First-principles data

| Formula | Symmetry | System | Theory | Remark | Substitution energy [eV] |
|---|---|---|---|---|---|
| Ti3Ni | Pm-3n | Co substituting for Ni, 1 in 8 | PET-OMat-S (machine-learned potential) | - | 0.16 |
| TiCu2Al | Fm-3m | Hg substituting for Al, 1 in 8 | vdW-DF2 | doubtful: it includes the strain energy of another functional's geometry | 1.25 |
| HfSTe | P-3m1 | Bi(Te) defect, site fraction 1/8 | rVV10 | doubtful | 1.43 |
| IrN2 | P21/c | Ta(Ir) defect, site fraction 1/12 | DFT (PBEsol) | - | -1.83 |
| C6Hf4NbTi | P3m1 | W(Hf) defect (site 1 of 4), site fraction 1/16 | hybrid DFT (HSE06) | doubtful | 1.87 |
| hexagonal Si2W | - | La(W) defect, site fraction 1/9 | SevenNet-0 (machine-learned potential) | - | 0.90 |
| shandite-type Pb2Pd3Se2 | - | Sn(Pb) defect (6-fold site), site fraction 1/8 | DFT (r2SCAN) | - | 0.21 |
| MgZn3Te4 | Amm2 | Ag substituting for Zn (site 2 of 2), 1 in 12 | PET-OMat-S (machine-learned potential) | - | 0.82 |
| Mg2SeTe | Cm | In(Mg) defect (site 4 of 4), site fraction 1/16 | hybrid DFT (HSE06) | - | 2.37 |
| trirutile-type MgO6Ta2 | - | Ag(Mg) defect, site fraction 1/4 | DFT (PBEsol) | doubtful | 6.58 |
| EuH2C2O6 | Amm2 | Si(C) defect (site 1 of 3), site fraction 1/8 | DFT (PBEsol) | - | -0.67 |
| 1T-PtSe2 | P-3m1 | Au(Pt) defect, site fraction 1/9 | SCAN+rVV10 | - | 1.92 |
| AgCu4Sn | F-43m | Cd(Sn) defect, site fraction 1/4 | PET-OMAD-S (machine-learned potential) | - | 0.08 |
| Cd3Hg2MgTe6 | P3m1 | In(Cd) defect (site 1 of 3), site fraction 1/9 | DFT (LDA) | doubtful: it includes the strain energy of another functional's geometry | 0.63 |
| Fe2Si | P-3m1 | vanadium on the Fe site (next to 2 Fe and 6 Si), site fraction 1/24 | DFT (r2SCAN) | doubtful: it includes the strain energy of another functional's geometry | 0.01 |
| Mg2GeO4 | Fd-3m | Cd substituting for Mg, 1 in 16 | DFT (LDA) | doubtful: it includes the strain energy of another functional's geometry | 4.50 |
| Rb2PdI6 | Fm-3m, #225 | K-for-Rb substitution, 1 in 8 | TM | doubtful: it includes the strain energy of another functional's geometry | 0.23 |
| La2YNi2B2N3 | I4/mmm | O substituting for N (next to 1 B), 1 in 15 | DFT (LDA) | doubtful: it includes the strain energy of another functional's geometry | -2.03 |
| double perovskite Ba2MgO6U | - | Sr(Ba) defect, site fraction 1/8 | hybrid DFT (HSE06) | doubtful: it includes the strain energy of another functional's geometry | 0.25 |
| Ba2LaO6Ru | P-1 | As(O) defect (site 3 of 3), site fraction 1/18 | DFT (PBEsol) | not the ground state | 5.05 |
| thortveitite-type Sc2Ge2O7 | C2/m | Ni substituting for Ge, 1 in 8 | DFT (r2SCAN) | - | 4.94 |
| ZnCd3Se4 | P-43m | V substituting for Zn, 1 in 4 | SevenNet-0+D3(BJ) (machine-learned potential) | - | 0.71 |
| TiNb2Sn | P42/mmc | Zr substituting for Nb, 1 in 16 | DFT (LDA) | doubtful: it includes the strain energy of another functional's geometry | -0.12 |
| IrMoV2 | Fm-3m | Zr(V) defect, site fraction 1/16 | DFT (PBEsol) | - | 0.23 |
| Sc9ZrIn2 | P4/mmm | Hf substituting for Sc (site 1 of 4), 1 in 18 | DFT (PBEsol) | - | 0.02 |
| HfMoPt4Si6 | Pm | Ga(Si) defect (next to 2 Hf, 2 Mo and 2 Pt), site fraction 1/12 | DFT (PBEsol) | - | 0.75 |
| HK3OS4W | Pmn21 | P(S) defect (site 2 of 3), site fraction 1/16 | DFT (r2SCAN) | - | 2.83 |
| B2 CoAl | Pm-3m | Ta substituting for Co, 1 in 16 | MACE-MPA-0 (machine-learned potential) | - | 2.44 |
| Ge3Nb3Ti2 | P63/mcm | Zr(Ti) defect, site fraction 1/8 | DFT (PBEsol) | - | 0.52 |
| N5Ti2Zr3 | C2/m | Hf(Zr) defect (site 1 of 2), site fraction 1/15 | r2SCAN+SOC | doubtful: it includes the strain energy of another functional's geometry | -0.01 |
| GeN8Y6Zn | P-42m | Al(Ge) defect, site fraction 1/4 | DFT (PBEsol) | - | -1.02 |
| Cu2Ga2SeTe3 | C2 | Hg substituting for Ga, 1 in 8 | DFT (PBEsol) | - | 0.72 |